DFT results

With r2SCAN + SOC, we obtain for Cu2TiS3 (space group C2/m) (remark: The undoped crystal's own electrons and holes change the coefficient by 10 μV/K or more up to 10¹⁹ per cm³ at 600 K and up to 10²⁰ at 900 K, and the second set's often at heavier doping and lower temperature too. Those values hang on the gap, and on giving electrons and holes the same relaxation time. r2SCAN usually makes a gap too narrow. HSE06 gives these bands a gap of 1.03 eV) a undoped carriers of each sign (300 K) of 3.1e+16 per cm³, a undoped carriers of each sign (600 K) of 5.4e+18 per cm³ and a undoped carriers of each sign (900 K) of 3.9e+19 per cm³.
With r2SCAN + SOC, we obtain for Ga2Te3 (space group Cc) (remark: The undoped crystal's own electrons and holes change the coefficient by 10 μV/K or more up to 10¹⁸ per cm³ at 900 K, and the second set's often at heavier doping and lower temperature too. Those values hang on the gap, and on giving electrons and holes the same relaxation time. r2SCAN usually makes a gap too narrow. HSE06 gives these bands a gap of 1.15 eV) a undoped carriers of each sign (600 K) of 1.6e+16 per cm³ and a undoped carriers of each sign (900 K) of 5.3e+17 per cm³.
Calculations on ZnTe (space group P6422) with r2SCAN + SOC (remark: The undoped crystal's own electrons and holes change the coefficient by 10 μV/K or more up to 10¹⁸ per cm³ at 900 K, and the second set's often at heavier doping and lower temperature too. Those values hang on the gap, and on giving electrons and holes the same relaxation time. r2SCAN usually makes a gap too narrow. HSE06 gives these bands a gap of 1.28 eV) yield a undoped carriers of each sign (600 K) of 3.5e+15 per cm³ and a undoped carriers of each sign (900 K) of 1.4e+17 per cm³.
With r2SCAN + SOC, we obtain for SbTeI (space group C2/m) (remark: The undoped crystal's own electrons and holes change the coefficient by 10 μV/K or more up to 10¹⁹ per cm³ at 900 K, and the second set's often at heavier doping and lower temperature too. Those values hang on the gap, and on giving electrons and holes the same relaxation time. r2SCAN usually makes a gap too narrow. HSE06 gives these bands a gap of 1.04 eV) a undoped carriers of each sign (600 K) of 2.7e+16 per cm³ and a undoped carriers of each sign (900 K) of 7.7e+17 per cm³.
Calculations on pseudocubic Si3P4 (space group P-43m) with r2SCAN + SOC (remark: The undoped crystal's own electrons and holes change the coefficient by 10 μV/K or more up to 10¹⁸ per cm³ at 600 K and up to 10¹⁹ at 900 K, and the second set's often at heavier doping and lower temperature too. Those values hang on the gap, and on giving electrons and holes the same relaxation time. r2SCAN usually makes a gap too narrow. HSE06 gives these bands a gap of 1.02 eV) yield a undoped carriers of each sign (300 K) of 2.3e+14 per cm³, a undoped carriers of each sign (600 K) of 3.3e+17 per cm³ and a undoped carriers of each sign (900 K) of 5.1e+18 per cm³.
With HSE06 + SOC, we obtain for antifluorite Mg2Pb a undoped carriers of each sign (300 K) of 1e+20 per cm³, a undoped carriers of each sign (600 K) of 1.3e+20 per cm³ and a undoped carriers of each sign (900 K) of 1.7e+20 per cm³.
Calculations on Ag2HgSnTe2S2 (space group Fmm2) with r2SCAN + SOC (remark: The undoped crystal's own electrons and holes change the coefficient by 10 μV/K or more up to 10¹⁹ per cm³ at 300 K, up to 10²⁰ at 600 K and up to 10²⁰ at 900 K, and the second set's often at heavier doping and lower temperature too. Those values, of which some even have their sign reversed, hang on the overlap, and on giving electrons and holes the same relaxation time. r2SCAN can close a real gap. HSE06 gives these bands a gap of 0.29 eV) yield a undoped carriers of each sign (300 K) of 3.8e+18 per cm³, a undoped carriers of each sign (600 K) of 1.5e+19 per cm³ and a undoped carriers of each sign (900 K) of 3.9e+19 per cm³.
With HSE06 + SOC, we obtain for AgAs2 (space group P21/c) a undoped carriers of each sign (600 K) of 5.4e+15 per cm³ and a undoped carriers of each sign (900 K) of 3.1e+17 per cm³.
Calculations on Mg6Sn2Si (space group Immm) with r2SCAN + SOC (remark: The undoped crystal's own electrons and holes change the coefficient by 10 μV/K or more up to 10¹⁸ per cm³ at 300 K, up to 10¹⁹ at 600 K and up to 10²⁰ at 900 K, and the second set's often at heavier doping and lower temperature too. Those values, of which some even have their sign reversed, hang on the gap, and on giving electrons and holes the same relaxation time. r2SCAN usually makes a gap too narrow. HSE06 gives these bands a gap of 0.26 eV) yield a undoped carriers of each sign (300 K) of 1.9e+17 per cm³, a undoped carriers of each sign (600 K) of 5.7e+18 per cm³ and a undoped carriers of each sign (900 K) of 2.5e+19 per cm³.
With r2SCAN + SOC, we obtain for ZnRh2Se4 (space group Fd-3m) (remark: The undoped crystal's own electrons and holes change the coefficient by 10 μV/K or more up to 10¹⁹ per cm³ at 600 K and up to 10²⁰ at 900 K, and the second set's often at heavier doping and lower temperature too. Those values, of which some even have their sign reversed, hang on the gap, and on giving electrons and holes the same relaxation time. r2SCAN usually makes a gap too narrow. HSE06 gives these bands a gap of 1.17 eV) a undoped carriers of each sign (300 K) of 1e+15 per cm³, a undoped carriers of each sign (600 K) of 1.1e+18 per cm³ and a undoped carriers of each sign (900 K) of 1.4e+19 per cm³.
Calculations on AuInSnS3 (space group Cmcm) with HSE06 + SOC yield a undoped carriers of each sign (600 K) of 4.1e+14 per cm³ and a undoped carriers of each sign (900 K) of 4.8e+16 per cm³.
With r2SCAN + SOC, we obtain for Hg3BeSe4 (space group I-42m) (remark: The undoped crystal's own electrons and holes change the coefficient by 10 μV/K or more up to 10¹⁹ per cm³ at 600 K and up to 10¹⁹ at 900 K, and the second set's often at heavier doping and lower temperature too. Those values, of which some even have their sign reversed, hang on the gap, and on giving electrons and holes the same relaxation time. r2SCAN usually makes a gap too narrow. HSE06 gives these bands a gap of 0.71 eV) a undoped carriers of each sign (300 K) of 1.4e+16 per cm³, a undoped carriers of each sign (600 K) of 5.8e+17 per cm³ and a undoped carriers of each sign (900 K) of 2.8e+18 per cm³.
With HSE06 + SOC, we obtain for Ge5SeS4 (space group C2/m) a undoped carriers of each sign (300 K) of 1.4e+17 per cm³, a undoped carriers of each sign (600 K) of 2e+18 per cm³ and a undoped carriers of each sign (900 K) of 7.4e+18 per cm³.
Calculations on CuGaTeSe (space group Cc) with HSE06 + SOC yield a undoped carriers of each sign (900 K) of 7.3e+15 per cm³.
With r2SCAN + SOC, we obtain for PdSe2O5 (space group C2/c) (remark: The undoped crystal's own electrons and holes change the coefficient by 10 μV/K or more up to 10¹⁸ per cm³ at 900 K, and the second set's often at heavier doping and lower temperature too. Those values hang on the gap, and on giving electrons and holes the same relaxation time. r2SCAN usually makes a gap too narrow. HSE06 gives these bands a gap of 2.84 eV) a undoped carriers of each sign (600 K) of 5.6e+15 per cm³ and a undoped carriers of each sign (900 K) of 4.6e+17 per cm³.
With HSE06 + SOC, we obtain for Ga2SbP (space group I-42d) a undoped carriers of each sign (900 K) of 5e+15 per cm³.
Calculations on Zn3Al2Te6 (space group R3) with r2SCAN + SOC yield a undoped carriers of each sign (900 K) of 1.5e+15 per cm³.
With r2SCAN + SOC, we obtain for Bi2O2Te (space group I4/mmm) (remark: The undoped crystal's own electrons and holes change the coefficient by 10 μV/K or more up to 10²⁰ per cm³ at 300 K, up to 10²⁰ at 600 K and up to 10²⁰ at 900 K, and the second set's often at heavier doping and lower temperature too. Those values, of which some even have their sign reversed, hang on the overlap, and on giving electrons and holes the same relaxation time. r2SCAN can close a real gap. HSE06 gives these bands a gap of 0.05 eV) a undoped carriers of each sign (300 K) of 3.9e+19 per cm³, a undoped carriers of each sign (600 K) of 7.4e+19 per cm³ and a undoped carriers of each sign (900 K) of 1.2e+20 per cm³.
Calculations on DyCuSn (space group P63/mmc) with HSE06 yield a undoped carriers of each sign (300 K) of 1.3e+21 per cm³, a undoped carriers of each sign (600 K) of 1.3e+21 per cm³ and a undoped carriers of each sign (900 K) of 1.4e+21 per cm³.
Calculations on HgGa4As4S (space group R3m) with HSE06 + SOC yield a undoped carriers of each sign (600 K) of 3.2e+14 per cm³ and a undoped carriers of each sign (900 K) of 1.9e+16 per cm³.
With HSE06 + SOC, we obtain for kesterite Cu2ZnSnSe4 a undoped carriers of each sign (600 K) of 1e+16 per cm³ and a undoped carriers of each sign (900 K) of 2.6e+17 per cm³.
With r2SCAN + SOC, we obtain for TbSb (space group Fm-3m) (remark: The undoped crystal's own electrons and holes change the coefficient by 10 μV/K or more up to 10²¹ per cm³ at 300 K, up to 10²¹ at 600 K and up to 10²¹ at 900 K, and the second set's often at heavier doping and lower temperature too. Those values, of which some even have their sign reversed, hang on the overlap, and on giving electrons and holes the same relaxation time. r2SCAN can close a real gap. In the DFT code and without spin-orbit coupling, HSE06 gives these bands no gap) a undoped carriers of each sign (300 K) of 4.7e+20 per cm³, a undoped carriers of each sign (600 K) of 4.9e+20 per cm³ and a undoped carriers of each sign (900 K) of 5.2e+20 per cm³.
Calculations on CuScTe2 (space group C2/m) with HSE06 + SOC yield a undoped carriers of each sign (300 K) of 1.3e+15 per cm³, a undoped carriers of each sign (600 K) of 4.7e+17 per cm³ and a undoped carriers of each sign (900 K) of 4.6e+18 per cm³.
Calculations on CuGaO2 (space group Pna21) with HSE06 + SOC yield a undoped carriers of each sign (900 K) of 3.2e+16 per cm³.